{"compound": "Na2Cd(SO4)2", "space_group": "No. 15", "system": "(001) surface plane", "method": "r2SCAN+rVV10", "semi-local DFT electron affinity (EA) [eV]": 2.29, "ionization potential (semilocal DFT) [eV]": 7.13}
{"compound": "ZrCu4Ag", "space_group": "No. 216", "method": "GGA-PBEsol", "formation energy per atom [eV/atom]": -0.18}
{"compound": "BeZnGe2As4", "space_group": "No. 121", "method": "HSE", "magnetic moment [Bohr magnetons per atom]": 0.00}
{"compound": "1T-SiTe2", "space_group": "No. 164", "method": "r2SCAN+rVV10", "average volume per atom [Å3/atom]": 27.9}